{"formula": "K2AcScSe4", "sg": "P2/m", "xc": "DFT (r2SCAN)", "calculated smallest direct gap [eV]": 2.060}